Simulation summary

formula  case  method  remark  water coverage [H2O per nm²]
(100) surface of non-polar orthorhombic (Pbcn) ZrO2  with water at a chemical potential of -1.5 eV from a free molecule's energy at 0 K, lowest termination found  r2SCAN+rVV10  not checked against measurements; the Pbcn crystal isn't quite a minimum  6.9